Calculated properties

Hf4Ru3Pd (No. 47); r²SCAN; CIE L* 73; redness (a*) 0.00; CIE b* 4; chroma (C*_ab) 4
Sc4Ir2Pd (No. 166); r²SCAN; CIE L* 77; redness (a*) -3; CIE b* 10; chroma (C*_ab) 10
MgNi10P3 (Fm-3m); r²SCAN; CIE L* 77; redness (a*) 6; CIE b* 3; chroma (C*_ab) 7
MnCo4Ga3 (No. 47); r²SCAN; CIE L* 74; redness (a*) 1; CIE b* 0.00; chroma (C*_ab) 1
WNi2Ir (No. 119); r²SCAN; CIE L* 81; redness (a*) 1; CIE b* -3; chroma (C*_ab) 3
ordered Hf0.5Zr1.5Pt (No. 99); r²SCAN; CIE L* 82; redness (a*) 3; CIE b* 3; chroma (C*_ab) 4
ordered Mg0.625Zn0.375 (No. 140); r²SCAN; CIE L* 95; redness (a*) 0.00; CIE b* 0.00; chroma (C*_ab) 0.00
Y3Cu2B2N3 (I4/mmm); r²SCAN; CIE L* 57; redness (a*) 16; CIE b* 3; chroma (C*_ab) 16
Ni2GaGe3 (No. 20); r²SCAN; CIE L* 79; redness (a*) 1; CIE b* -2; chroma (C*_ab) 2
U2Co3Si (No. 194); r²SCAN; CIE L* 82; redness (a*) 1; CIE b* 3; chroma (C*_ab) 3
EuAgAs (No. 194); r²SCAN; CIE L* 72; redness (a*) -2; CIE b* -7; chroma (C*_ab) 7
V5Mo4Rh (P4/mmm); r²SCAN; CIE L* 82; redness (a*) 2; CIE b* 2; chroma (C*_ab) 3
Ba3Ag2Sn2 (No. 12); r²SCAN; CIE L* 74; redness (a*) -4; CIE b* 9; chroma (C*_ab) 10
La2YPd4Ge3 (No. 115); r²SCAN; CIE L* 74; redness (a*) -4; CIE b* 3; chroma (C*_ab) 5
Sc5IrGa2 (I4/mcm); r²SCAN; CIE L* 75; redness (a*) 2; CIE b* 6; chroma (C*_ab) 6
Ba2Pd2Zn (No. 15); r²SCAN; CIE L* 74; redness (a*) 5; CIE b* 4; chroma (C*_ab) 6